Simulation summary

crystal; system; functional; d(O_ads–Ir_surf), shortest [Å]; oxygen–hydrogen bond length in the adsorbate [Å]
OH on PF3/Ir(111) at a precoverage of 2.9 PF3/nm²; 1.03 nm² cell; rev-vdW-DF2; 2.15; 0.98